Computed values

According to LDA, ordered In₁.₅Ga₀.₅O₃ [R3, No. 146] (remark: doubtful) has a harmonic average of the effective mass of holes over crystal directions of 1.667 m_0.
According to PW91, Cs₄BiTaCl₁₂ [R3̄m, No. 166] has a harmonic average of the effective mass of holes over crystal directions of 3.372 m_0.